{"formula": "Pt8La2P", "sg": "Cm, No. 8", "case": "neutral La antisite on the Pt site (LaPt) (site 2 of 5), 33-atom simulation cell", "xc": "r2SCAN meta-GGA", "remark": "doubtful: the result may have an error that comes from the set-up or the analysis", "avg. 1NN radial relaxation around the defect (+ outward, − inward) [Å]": 0.306}
{"formula": "CoRuSr2Si2", "sg": "P-4m2, No. 115", "case": "neutral Si antisite on the Co site (SiCo), 24-atom simulation cell", "xc": "r2SCAN meta-GGA", "avg. 1NN radial relaxation around the defect (+ outward, − inward) [Å]": 0.185, "maximum atomic displacement in the host lattice [Å]": 0.208}
{"formula": "Pd6BiO8", "sg": "Fm-3m", "case": "neutral Pd vacancy, 30-atom cell", "xc": "r2SCAN meta-GGA", "avg. 1NN radial relaxation around the defect (+ outward, − inward) [Å]": 0.136, "maximum atomic displacement in the host lattice [Å]": 0.149}
{"formula": "Ga6Co5Mn", "sg": "Immm, No. 71", "case": "neutral Ga monovacancy (VGa) (14-fold site), 24-atom simulation cell", "xc": "DFT (PBEsol)", "avg. 1NN radial relaxation around the defect (+ outward, − inward) [Å]": -0.021, "maximum atomic displacement in the host lattice [Å]": 0.154}
{"formula": "Al2SnO4", "sg": "Ama2, No. 40", "case": "neutral Sn monovacancy (VSn), 42-atom simulation cell", "xc": "HSE06 hybrid DFT", "avg. 1NN radial relaxation around the defect (+ outward, − inward) [Å]": 0.424, "maximum atomic displacement in the host lattice [Å]": 1.212}
{"formula": "In5P3Sb2", "sg": "C2, No. 5", "case": "neutral Sb antisite on the P site (SbP) (site 1 of 2), 30-atom simulation cell", "xc": "r2SCAN meta-GGA", "avg. 1NN radial relaxation around the defect (+ outward, − inward) [Å]": 0.198, "maximum atomic displacement in the host lattice [Å]": 0.212}
{"formula": "Pt6TiY", "sg": "P4/mmm, No. 123", "case": "neutral Ti monovacancy (VTi), 32-atom simulation cell", "xc": "r2SCAN meta-GGA", "avg. 1NN radial relaxation around the defect (+ outward, − inward) [Å]": -0.009, "maximum atomic displacement in the host lattice [Å]": 0.025}
{"formula": "FeNi6Ge", "sg": "P4/mmm", "case": "neutral Ni vacancy (next to 4 Fe and 8 Ni), 32-atom cell", "xc": "r2SCAN meta-GGA", "avg. 1NN radial relaxation around the defect (+ outward, − inward) [Å]": -0.028, "maximum atomic displacement in the host lattice [Å]": 0.066}
{"formula": "AlGa3P4", "sg": "P-1, No. 2", "case": "neutral Al monovacancy (VAl), 32-atom simulation cell", "xc": "r2SCAN meta-GGA", "avg. 1NN radial relaxation around the defect (+ outward, − inward) [Å]": 0.028, "maximum atomic displacement in the host lattice [Å]": 0.510}
{"formula": "Ir4La3P4", "sg": "Immm, No. 71", "case": "neutral La monovacancy (VLa) (14-fold site), 33-atom simulation cell", "xc": "r2SCAN meta-GGA", "avg. 1NN radial relaxation around the defect (+ outward, − inward) [Å]": -0.048, "maximum atomic displacement in the host lattice [Å]": 0.249}
{"formula": "Ga6In2N7Sb", "sg": "Pm, No. 6", "case": "neutral Ga antisite on the In site (GaIn) (2-fold site), 32-atom simulation cell", "xc": "DFT (PBEsol)", "avg. 1NN radial relaxation around the defect (+ outward, − inward) [Å]": -0.090, "maximum atomic displacement in the host lattice [Å]": 0.130}
{"formula": "PtZr3N", "sg": "Cmcm, No. 63", "case": "neutral Zr monovacancy (VZr) (14-fold site), 30-atom simulation cell", "xc": "r2SCAN meta-GGA", "remark": "doubtful: a label or description may not fit the structure that was computed", "avg. 1NN radial relaxation around the defect (+ outward, − inward) [Å]": 0.149}
{"formula": "As2SSe2", "sg": "R-3m", "case": "neutral As-on-S antisite, 35-atom cell", "xc": "r2SCAN+D3(BJ)", "avg. 1NN radial relaxation around the defect (+ outward, − inward) [Å]": -0.045, "maximum atomic displacement in the host lattice [Å]": 0.319}
{"formula": "Co2Pd", "sg": "P-62m", "case": "neutral Pd vacancy, 36-atom cell", "xc": "r2SCAN meta-GGA", "avg. 1NN radial relaxation around the defect (+ outward, − inward) [Å]": -0.047, "maximum atomic displacement in the host lattice [Å]": 0.175}
{"formula": "ScYN2", "sg": "P-3m1, No. 164", "case": "neutral N monovacancy (VN) (next to 3 Sc and 3 Y), 48-atom simulation cell", "xc": "r2SCAN meta-GGA", "avg. 1NN radial relaxation around the defect (+ outward, − inward) [Å]": 0.077, "maximum atomic displacement in the host lattice [Å]": 0.098}
{"formula": "Ga4HgAs4S", "sg": "Cm, No. 8", "case": "neutral As monovacancy (VAs) (site 4 of 4), 30-atom simulation cell", "xc": "r2SCAN meta-GGA", "avg. 1NN radial relaxation around the defect (+ outward, − inward) [Å]": -0.186, "maximum atomic displacement in the host lattice [Å]": 0.446}